Calculated properties

ωB97M-V//ωB97X-D3(BJ) run on the gas-phase dissociative ionization e⁻ + SnMe2(iPr) → SnMe(iPr) + CH3⁺ + 2 e⁻ (remark: not checked against measurements) finished: thermodynamic energy threshold E_thr at 0 K = 11.48 eV
r2SCAN on r2SCAN+rVV10 geometries run on Ru(0001), with a full layer of H in fcc hollows, F atom (in C4HF6; bonded to C; F-C 1.34 Å; one of 4 alike) of reacted hexafluorobutadiene (turned into C4HF6 (with H from the slab, on Ru)), coverage 0.99 per nm² (remark: other products may be lower) finished: Bader charge on F in the ground state = -0.67 e, QTAIM charge of F in the presence of the core hole, including the hole's charge = 0.05 e, adsorbate's uptake of Bader electrons in response to core ionisation (overstates the charge transfer) = 0.37, peak-to-peak variation of the initial-state fluorine 1s shift among like atoms = 0.41 eV